Sr2Na4Se3S in Cm by PBEsol+D3(BJ) (remark: doubtful: it includes the strain energy of another functional's geometry) -> E_form -1.60 eV/atom